Simulation summary

LDA predicts that Cd_{Zn}⁰ (site 1 of 4) in Cd3Zn4O7 (cadmium zinc oxide) in Cm, monoclinic (28-atom cell, from the pure elements) (remark: doubtful: it includes the strain energy of another functional's geometry) has a formation energy E_f of 1.01 eV.
r2SCAN gives V_{Cd}⁰ in CdPd3O4 (cadmium palladium oxide) in Pm-3n, cubic (32-atom cell, from the pure elements) a formation energy E_f of 1.69 eV.
PET-OMat-S (machine-learned potential) gives Pt_{Sn}⁰ (next to 6 Pd and 3 Pt) in PdPtSn intermetallic in P31m, trigonal (27-atom cell, from the pure elements) a formation energy E_f of 1.68 eV.
SevenNet-0 (machine-learned potential) gives Cu_{Zr}⁰ in ZrNi4Cu intermetallic in F-43m, cubic (24-atom cell, from the pure elements) a formation energy E_f of 3.00 eV.
LDA predicts that B_{i}⁰ in ZrTa2C3 (zirconium tantalum carbide) in Immm, orthorhombic (30-atom cell, from the pure elements) (remark: doubtful: it includes the strain energy of another functional's geometry) has a formation energy E_f of 2.45 eV.
r2SCAN gives Te_{Y}⁰ in Y3In3ZrTe8 (yttrium indium zirconium telluride) in R-3m, rhombohedral (30-atom cell, from the pure elements) a formation energy E_f of 4.92 eV.
r²SCAN+D3(BJ)-ATM gives V_{Bi}⁰ in BaAu3Bi3 intermetallic in P63/m, hexagonal (28-atom cell, from the pure elements) (remark: doubtful: it includes the strain energy of another functional's geometry) a formation energy E_f of 1.12 eV.
HSE06 predicts that Mg_{Co}⁰ in Mg2RuCoSb2 (magnesium ruthenium cobalt antimonide) in C2/c, monoclinic (24-atom cell, from the pure elements) (remark: doubtful: it includes the strain energy of another functional's geometry) has a formation energy E_f of -0.63 eV.
SevenNet-0 (machine-learned potential) predicts that a neutral Ga vacancy in Ir7Ga in Fm-3m (32-atom cell, Ga-rich) has a formation energy E_f of 2.48 eV.
SevenNet-0 (machine-learned potential) predicts that Fe_{Co}⁰ in CuFeCo4Se8 (copper iron cobalt selenide) in I-4m2, tetragonal (28-atom cell, from the pure elements) (remark: not the ground state) has a formation energy E_f of 0.18 eV.
MACE-MPA-0 (machine-learned potential) predicts that V_{O}⁰ in Sc3InO (scandium indium oxide) in Pm-3m, cubic (35-atom cell, from the pure elements) has a formation energy E_f of 6.75 eV.
LDA gives Bi_{Te}⁰ (3-fold site) in a sheet of ordered BiSbSe1.5Te1.5 (20-atom cell, from the pure elements) (remark: doubtful: it includes the strain energy of another functional's geometry) a formation energy E_f of 1.45 eV.